First-principles data

According to r²SCAN, rhombohedral Hf2CN in R-3m has an average volume per atom of 12.1 Å³/atom.